First-principles data

Sn2Cd4Se3Te3 [Cm]
functional: MACE-MPA-0 (machine-learned potential)
remark: without LO-TO splitting
highest Γ-point phonon frequency: 141 cm⁻¹